{"compound": "ZnS", "space_group": "F-43m, No. 216", "system": "shear displacement of 1/2[1-10] across the (111) slip plane, shuffle set, p = 10×10²⁰ cm⁻³", "method": "DFT-r2SCAN", "modulus of the Burgers vector for this slip [Å]": 3.812}
{"compound": "bare Ru(0001)", "system": "(benzene)(1,3-cyclohexadiene)ruthenium adsorbed on a full inhibitor layer of (dimethylamino)trimethylsilane (bound by SiMe3(NMe2) → SiC5H14N* + ½ H2; 1.9 per nm²), less one molecule per cell,, 1.57 nm² cell, gas at 10 Pa", "method": "transition-state theory on optB88-vdW//r2SCAN+rVV10", "remark": "not checked against measurements; with estimated vibrations", "log₁₀ of the equilibrium fractional surface coverage of the undissociated molecule at 250 °C, reactions excluded": 0.0}
{"compound": "amorphous In-Ga-Zn-O (In:Ga:Zn = 2:1:2)", "system": "In atom (with a share of the trapped electrons; neighbours O at 2.09, 2.15, 2.26 and 2.35 Å; nearest metal In at 2.81 Å; 2.55 Å from the defect) at interstitial H (charge -1; as a hydroxyl; nearest metals Zn at 2.3 Å, Zn at 2.4 Å, In at 2.5 Å, In at 2.7 Å and In at 3.3 Å)", "method": "r2SCAN ΔSCF", "remark": "not checked against measurements; a learned potential made the glass; metals trap two of the electrons, and in HSE06 such forms are almost never as stable as charge +1; includes a lasting rearrangement of the glass; without the cell's charged background, about 0.2 eV higher per unit of positive charge", "In 3d core-level binding energy shift relative to the In average in the defect-free film [eV]": -0.41}
{"compound": "free-standing fluorite (Fm-3m) CeO2(111) slab with 8 cation layers", "system": "no adsorbates", "method": "LDA on r2SCAN+rVV10 geometries", "remark": "not checked against measurements", "surface energy (mean of both faces) [J m-2]": 1.0, "energy relative to the bulk cubic (fluorite, Fm-3m) phase [meV per cation]": 203.3, "vacuum-level difference ΔE_vac between the two sides (absolute value) [eV]": 0.00}
{"compound": "antipolar orthorhombic (Pbca) HfO2 with Al on 6.25% of the cation sites and compensating vacancies on 1.56% of the O sites, with the dopants filling adjacent cation planes in turn, normal to the polar phase's b axis", "system": "variable-cell relaxation to zero stress, Hf30Al2O63 supercell", "method": "DFT-PBEsol", "remark": "not checked against measurements", "pseudocubic short-axis length [Å]": 4.983, "b_pc (a_pc ≤ b_pc ≤ c_pc) [Å]": 5.019, "longest pseudocubic lattice parameter [Å]": 5.194}
{"compound": "amorphous InGaZnO4 of low density (5.53 g/cm³)", "system": "In atom (bonded to 4 O; 3.47 Å from the defect) at an O vacancy holding one H (charge +1; as H on metal; the missing O was bonded to 1 In, 1 Ga and 1 Zn; nearest metals Zn at 1.9 Å, In at 2.1 Å, Ga at 2.7 Å, Zn at 3.4 Å and Zn at 3.4 Å)", "method": "DFT-r2SCAN", "remark": "not checked against measurements; a learned potential made the glass; includes a lasting rearrangement of the glass; without the cell's charged background, about 0.2 eV higher per unit of positive charge; with the core hole its sign may differ", "initial-state In 1s core-level binding energy shift relative to the In average in the defect-free film [eV]": 0.09, "In 1s BE shift (initial state only, same atom, defective minus pristine) [eV]": -0.15}
{"compound": "gas-phase reaction PH2I → PH2 + I", "method": "a collision-limit estimate on ωB97M(2)//PBE0-D3(BJ)", "remark": "not checked against measurements", "upper limit of log10 k∞ (k∞ in s⁻¹) at 200 °C": -7.3, "upper limit of log10 k∞ (k∞ in s⁻¹) at 300 °C": -3.3, "upper limit of log10 k∞ (k∞ in s⁻¹) at 400 °C": -0.4}
{"compound": "alpha-Al2O3", "system": "Zn(Al) defect, charge 0, spin 1/2, about C1 symmetry, nucleus: O with 4 Al at 1.86 to 1.99 Å, 2.65 Å from the atom with the most spin", "method": "r2SCAN on HSE06 geometries", "¹⁷O quadrupolar coupling constant C_Q [MHz]": 1.62, "Voronoi spin population of the atom [electrons]": 0.044}
{"compound": "SiO2 etching by aqueous HF2⁻ plus NH4⁺ (cluster Si(OSiH3)(OH)2-OSiH3, Si-O bond broken)", "system": "explicit solvation by 3 extra waters, 1 molar etchant in preassociated form, associative channel", "method": "LC-ωPBE-D3(BJ)/SMD//B3LYP-D4", "remark": "this method missed its lab check; in ωB97M-V/SMD it lies below a neighboring minimum, so is no barrier from that side", "relative free energy of the second transition structure (H transfer) at 25 °C, with the sum of the isolated reactants set to zero [kJ/mol]": 40.6, "relative Gibbs energy of TS3 (Si-O scission, 25 °C, separated reactants = 0) [kJ/mol]": 43.3}
{"compound": "the gas-phase ion-pair formation e⁻ + Ti(NMe2)2(OH)2 → Ti(NMe2)2(OH)⁺ + OH⁻ + e⁻", "method": "PBE0-D3(BJ)//ωB97X-D3(BJ)", "remark": "not checked against measurements", "thermochemical onset at 0 K [eV]": 9.10}
{"compound": "SiC", "space_group": "P63mc", "system": "interstitial H at the stacking fault (4,1) on (0001), 4H polytype, Zhdanov numbers counted towards the Si face, charge +1", "method": "r2SCAN (VASP)", "Bader partial charge of hydrogen at the most energetically favourable position within or adjacent to the fault [e]": -0.1, "closest hydrogen–carbon contact at the energetically preferred site in or adjoining the fault [Å]": 1.114, "Q_Bader(H), far from the fault [e]": 0.0, "distance from H to its nearest C neighbor in the bulk-like region far from the fault [Å]": 1.114}
{"compound": "gas-phase ion-pair process e⁻ + Sb(CF3)Cl2 → SbCl2⁺ + CF3⁻ + e⁻", "method": "PBE0-D3(BJ)//ωB97X-D3(BJ)", "remark": "not checked against measurements", "thermochemical onset at 0 K [eV]": 8.97}
{"compound": "H3PO4-induced splitting of the Si–N bond in a water-solvated silicon nitride cluster (Si(NH2)2F-NHSiH3)", "system": "associative attack at 1 molar etchant, with 3 more water molecules included explicitly", "method": "PBE0-D3(BJ)/SMD//B3LYP-D4", "remark": "this method missed its lab check", "ΔG(separated reactants → adduct IM3) at 25 °C [kJ/mol]": -51.5, "Gibbs energy ΔG of the 3-fold H-transfer transition state TS4 referenced to the separate reactants at 25 °C [kJ/mol]": -55.0, "ΔG(INT4) vs. separated reactants (adduct, 25 °C) [kJ/mol]": -92.8, "free-energy difference at 25 °C (fifth transition state, with Si–N cleavage, minus separated reactants) [kJ/mol]": -65.3, "free energy of the product complex with respect to the isolated reactants at 25 °C [kJ/mol]": -93.3}
{"compound": "Ir(111) (clean surface)", "system": "ordered monolayer of the phosphonic acid C8H19O3P (R-PO(OH)2 → RPO3H* + ½ H2, R = octyl), 4.49 molecules per square nanometre, with 2 in the computational cell", "method": "rev-vdW-DF2", "remark": "not checked against measurements", "substrate work function before coating [eV]": 5.78}
{"compound": "Nb", "space_group": "Im-3m, No. 229", "system": "diffusion of interstitial H, H in 5-fold Nb coordination at the rate-determining saddle point for three-dimensional diffusion", "method": "DFT-r2SCAN", "ħω of H (softer of two modes perpendicular to the path, fixed host) [meV]": 156, "ħω of H (stiffer of two modes perpendicular to the path, fixed host) [meV]": 226}
{"compound": "TiN", "space_group": "Fm-3m, No. 225", "system": "uniaxial tension along [111] superimposed on a constant hydrostatic pressure of 8 GPa, other stress components relaxed, stress and strain relative to the hydrostatic state", "method": "DFT-r2SCAN", "σ_true (tension, ε = 15%) [GPa]": 64.5, "σ_true (tension, ε = 17.5%) [GPa]": 73.6}
{"compound": "amorphous In-Ga-Zn-O (In:Ga:Zn = 2:2:1)", "system": "In atom (bonded to 6 O; 3.49 Å from the defect) at interstitial H (charge -1; as H on metal; nearest metals Ga at 1.6 Å, In at 1.9 Å, Ga at 2.7 Å, Zn at 3.1 Å and Ga at 3.2 Å)", "method": "HSE06 on r2SCAN geometries", "remark": "such values missed their lab check, which had only other elements; a learned potential made the glass; usually not the lowest form at this charge", "¹¹⁵In NMR quadrupolar coupling parameter C_Q [MHz]": -200}
{"compound": "tetragonal (P42/nmc) HfO2 with Al on 12.5% of the cation sites and F on 6.25% of the anion sites", "system": "stress-free, one quasi-random Hf28Al4O60F4 cell", "method": "DFT-HSE06", "remark": "not checked against measurements; the tetragonal cell is distorted, and is tetragonal only on average; the cell is held, and may deform if free", "average high-frequency dielectric constant ε_∞": 4.16}
{"compound": "the gas-phase reaction Al(CH3CH(CH2)CH3)2(CH3) → Al(CH3CH(CH2)CH3)(CH3) + CH3CH(CH2)CH3", "method": "a collision-limit estimate on r2SCAN-D4//PBE0-D3(BJ) with Lindemann falloff", "remark": "not checked against measurements", "log10 of the upper-bound first-order rate constant (s⁻¹) at 300 °C under 100 Pa of N2": -7.0}
{"compound": "atomic H adsorbed on bare α-MoO3(010)", "system": "coverage 0.77 per nm²", "method": "r2SCAN+rVV10", "surface distortion energy [eV]": 1.59, "interaction energy of adsorbate and substrate frozen in their adsorbed geometries [eV]": -4.59, "dispersion component of the adsorption energy from the nonlocal correlation functional [eV]": -0.03, "zero-point energy change upon adsorption (ΔZPE) [eV]": 0.31, "highest normal-mode wavenumber of the adsorbate in the harmonic approximation [cm⁻¹]": 3569}
{"compound": "InN", "space_group": "P63mc", "system": "I2 stacking fault on (0001), under 2% compressive biaxial strain in the plane", "method": "LDA on r2SCAN geometries", "remark": "not checked against measurements", "planar fault energy [mJ/m²]": 53.8}
{"compound": "oxygen-deficient Al-doped rutile TiO2 (2 Ti-site Al and 1 O vacancy in 8 f.u.)", "system": "most stable structure found, P1 symmetry, monodomain (101) film epitaxially constrained to SnO2, axes referred to ideal rutile, evaluated at fixed strain and 0 K", "method": "r2SCAN+rVV10 with PBEsol's Born charges and ε∞", "remark": "this method missed its lab check; the cell is polar, so this may be a frozen ferroelectric's response; undoped rutile TiO2 comes out much too soft", "directionally averaged static relative permittivity ε_r": 63.0, "out-of-plane static dielectric constant": 74.6, "static ε_r (E ∥ a)": 36.1, "b-axis static dielectric constant": 40.2, "c-axis static κ": 113}
{"compound": "the aqueous cleavage of the Si-N bond of Si(NH2)2F-NHSiH3 (a cluster model of silicon nitride) by HCl", "system": "3 further explicit waters, etchant at 1 mol/L, its parts already together, associative path", "method": "B3LYP-D4/C-PCM", "remark": "this method missed its lab check; probably overstates the barrier, as another protonated group would leave first; ωB97M-V's Si-N barriers are far below those from measured etch rates", "increase in Gibbs energy at 25 °C across the pair of points setting the barrier in ωB97M-V [kJ/mol]": 109.2}
{"compound": "Si vacancy near the interface of HfO2/SiO2 on Si0.75Ge0.25(001) strained to Si", "system": "1.7 Å into the Si0.75Ge0.25 from interface 1, the upper (001) face of Si0.75Ge0.25 against SiO2, at a site bonded to 1 Ge + 3 Si", "method": "DFT-HSE06", "remark": "one site in one model; this method missed its lab check", "isotropic HFCC (29Si) of the atom with the largest spin population, charge state +1 [MHz]": -273.6}